Calculated properties

We ran PBE0-D3(BJ)/SMD//B3LYP-D4 on Si–O bond cleavage by aqueous OH⁻ at Si(OH)2-O in the Si(OH)2O(SiH2O)2 ring (a cluster model of strained SiO2) (associative attack at 1 molar etchant, with 3 more water molecules included explicitly) (remark: this method missed its lab check; the change with temperature is unreliable) and found that its log10 of the Eyring rate per bond in s⁻¹ (80 °C, 1 mol/L of etchant) is 3.7.
We ran PW6B95-D3(BJ)//ωB97X-D3(BJ) on the reactant complex of the gas-phase oxidative addition Mo(CH2CHCH2)Cp(CO) + HCl → MoH(CH2CHCH2)CpCl(CO) (singlet state) (remark: not checked against measurements) and found that its enthalpy at 298 K relative to the separated reactants is -53.4 kJ/mol.